First-principles data

- uncovered (111) face of platinum, surface Pt atom (bonded to 9 Pt, and to Co of the adsorbate; level with the adsorbate-free surface's top heavy atom) beside the adsorbed product of the step CCTBA → CO* + C11H10Co2O5* (CCTBA dissociates at its Co-C bond), coverage = 0.94/nm2: r2SCAN on r2SCAN+rVV10 geometries (remark: the program warned about the relaxation's electronic state; the product may have lower forms) ground-state partial charge on Pt from Bader analysis -0.12 e, Bader charge on Pt in the core-hole state, including the charge of the hole -0.06 e